At the optB88-vdW//r2SCAN+rVV10 level, the reaction AlMe3 → C3H8Al* + H* (by C-H scission; AlMe3 = trimethylaluminium) at a full inhibitor layer of bis(dimethylamino)dimethylsilane (bound by SiMe2(NMe2)2 → SiC6H17N2* + ½ H2; 1.9 per nm²) on clean Ru(0001) surface (slab cell with a surface area of 1.57 nm²) (remark: not checked against measurements; an unconfirmed saddle; other bonds change too; the inhibitors move aside, over an unknown barrier) shows a transition-state energy relative to the separated reactants of -0.34 eV, a barrier height measured from the adsorbed state of 0.74 eV and an inhibitor-induced shift in transition-state energy (inhibited minus uninhibited surface, each at its best site) of 0.76 eV.
At the rev-vdW-DF2//r2SCAN+rVV10 level, the reaction Mo(PhEt)2 → C16H19Mo* + H* (by C-H scission; Mo(PhEt)2 = bis(ethylbenzene)molybdenum) at a full inhibitor layer of bis(dimethylamino)dimethylsilane (bound by SiMe2(NMe2)2 → SiC4H12N* + C2H6N*; 1.3 per nm²) on clean W(110) surface (slab cell with a surface area of 1.48 nm²) (remark: not checked against measurements; a structure isn't fully relaxed; the inhibitors move aside, over an unknown barrier) shows a transition-state energy relative to the separated reactants of 0.71 eV, an inhibitor-induced shift in transition-state energy (inhibited minus uninhibited surface, each at its best site) of 3.96 eV and an adsorbed-product state energy with respect to the isolated reactants of -0.56 eV.
According to r2SCAN+rVV10, the reaction [C4H4N]* + Ru(EtCp)2 → EtCp* + [C4H4N]Ru(EtCp)* (Ru(EtCp)2 = bis(ethylcyclopentadienyl)ruthenium) at a full inhibitor layer of pyrrole (bound by pyrrole → C4H4N* + ½ H2; 3.9 per nm²) on clean TiN(100) (slab cell with a surface area of 1.78 nm²) (remark: not checked against measurements; from a constrained structure, not a true saddle; the constraint may raise the top) has a transition-state energy relative to the separated reactants of 2.05 eV and a barrier height measured from the adsorbed state of 2.55 eV.
According to HSE06-D3(BJ)//r2SCAN+rVV10, the reaction O-H* + MoO2Br2 → O-MoO2Br* + HBr at a full inhibitor layer of bis(dimethylamino)dimethylsilane (bound by SiMe2(NMe2)2 + H* → SiC4H12N* + C2H7N; 1.8 per nm²), less one molecule per cell, on non-crystalline Al2O3 with 7.2 surface OH groups per square nanometer (slab cell with a surface area of 1.11 nm²) (remark: not checked against measurements; one patch of a glass that a learned potential made; the slab has a lower form) has a transition-state energy relative to the separated reactants of -1.02 eV, a barrier height measured from the adsorbed state of 0.72 eV, an inhibitor-induced shift in transition-state energy (inhibited minus uninhibited surface, each at its best site) of 0.14 eV, an adsorbed-product state energy with respect to the isolated reactants of -1.50 eV and an overall reaction energy, separated reactants to separated products of -1.05 eV.
According to RPBE//r2SCAN+rVV10, the reaction C3H7Cl2Si* + H2O → C3H8Cl2Si + OH* at a full inhibitor layer of trichloro(propyl)silane (bound by Si(nPr)Cl3 → SiC3H7Cl2* + Cl*; 2.0 per nm²) on bare Cu(111) (1.48 nm² cell) (remark: r2SCAN+rVV10 missed its lab check on layers' densities and losses) has a transition-state energy relative to the separated reactants of 1.45 eV, an adsorbed-product state energy with respect to the isolated reactants of 0.33 eV, an overall reaction energy, separated reactants to separated products of -0.31 eV and a by-product desorption energy of -0.64 eV.
According to rev-vdW-DF2//r2SCAN+rVV10, the reaction Hf(NMe2)4 → C8H23HfN4* + H* (by C-H scission; Hf(NMe2)4 = tetrakis(dimethylamido)hafnium) at a full inhibitor layer of (dimethylamino)trimethylsilane (bound by SiMe3(NMe2) → SiC5H14N* + ½ H2; 2.0 per nm²) on clean Mo(110) surface (slab cell with a surface area of 1.54 nm²) (remark: not checked against measurements; an unconfirmed saddle; the inhibitors move aside, over an unknown barrier) has a transition-state energy relative to the separated reactants of 0.63 eV, a barrier height measured from the adsorbed state of 1.13 eV and an inhibitor-induced shift in transition-state energy (inhibited minus uninhibited surface, each at its best site) of 3.45 eV.
According to ωB97M-V//r2SCAN+rVV10, the reaction [C2H3O2]* + Ru(dmpd)2 → dmpd* + [C2H3O2]Ru(dmpd) (Ru(dmpd)2 = bis(2,4-dimethylpentadienyl)ruthenium) at a full inhibitor layer of acetic acid (bound by AcOH + OH* → C2H3O2* + H2O; 3.4 per nm²), less one molecule per cell, on amorphous SiO2 with 4.1 OH per nm² (1.45 nm² cell) (remark: not checked against measurements; a higher saddle may lie on the way; a lower path may exist; from a constrained structure, not a true saddle; one patch of a glass that a learned potential made; the slab has a lower form) has a transition-state energy relative to the separated reactants of 3.23 eV and a barrier height measured from the adsorbed state of 4.08 eV.
At the optB88-vdW//r2SCAN+rVV10 level, the reaction N-H* + Ru(tmm)(CO)3 → N-Ru(CO)3(tmm·H)* (Ru(tmm)(CO)3 = tricarbonyl(trimethylenemethane)ruthenium) at a full inhibitor layer of HCOOH (bound by HCOOH + NH2* → CHO2* + NH3; 4.3 per nm²), less one molecule per cell, on amorphous Si3N4 with 4.3 NH2 and 4.3 NH per nm² (1.16 nm² cell) (remark: not checked against measurements; from a constrained structure, not a true saddle; its edge-sharing tetrahedra may be unusually reactive; one patch of a glass that a learned potential made; the slab has a lower form; the true top may be higher) shows a transition-state energy relative to the separated reactants of 0.55 eV, a barrier height measured from the adsorbed state of 1.34 eV and an inhibitor-induced shift in transition-state energy (inhibited minus uninhibited surface, each at its best site) of 0.42 eV.
At the r2SCAN+rVV10 level, the reaction In-O + H2O → In-OH + H-O of one molecule with one In-O bond in a-InGaZnO4 (lowest value found among bonds of this type) (remark: barely checked against measurements; a learned potential made the glass; probably about 0.2 eV too low, to judge by coupled cluster on molecules; the search is unsure in glasses with a metal; the molecule may have easier ways to react; the attacked bond doesn't fully break) shows a relative TS energy ΔETS (w.r.t. the gas-phase reactant and guest-free glass) of -0.21 eV.
At the rev-vdW-DF2 on r2SCAN+rVV10 geometries level, the reaction Si-CH3 + HF → Si-F + CH4 of one molecule with one Si-CH3 bond in low-k organosilicate glass (SiCOH) with a 1:3 CH3:Si ratio (Si30C10O55H30 supercell) (lowest value found among bonds of this type) (remark: barely checked against measurements; the glass is a bond-switching model; probably about 0.2 eV too low, to judge by coupled cluster on molecules) shows a relative TS energy ΔETS (w.r.t. the gas-phase reactant and guest-free glass) of 1.27 eV.
According to ωB97M-V//r2SCAN+rVV10, the reaction O-H* + Ru(EtCp)2 → O-Ru(EtCp)* + EtCpH (Ru(EtCp)2 = bis(ethylcyclopentadienyl)ruthenium) at a full inhibitor layer of 3-hexyne (bound by hexyne + H* → C6H11*; 2.5 per nm²) on amorphous HfO2 with 6.7 OH per nm² (1.19 nm² cell) (remark: not checked against measurements; from a constrained structure, not a true saddle; one patch of a glass that a learned potential made) has a transition-state energy relative to the separated reactants of 1.96 eV, a barrier height measured from the adsorbed state of 2.86 eV and an inhibitor-induced shift in transition-state energy (inhibited minus uninhibited surface, each at its best site) of 1.05 eV.
According to HSE06-D3(BJ)//r2SCAN+rVV10, the reaction O-H* + MoOF4 → O-MoF4(OH)* on non-crystalline Ta2O5 with 4.7 surface OH groups per square nanometer (slab cell with a surface area of 1.27 nm²) (remark: r2SCAN+rVV10 missed its lab check on barriers; a lower path may exist; a proton moves first, over the path's highest saddle; one patch of a glass that a learned potential made; other bonds change too; the slab has a lower form) has a transition-state energy (relative to the separated reactants, after a proton's move) of -1.33 eV.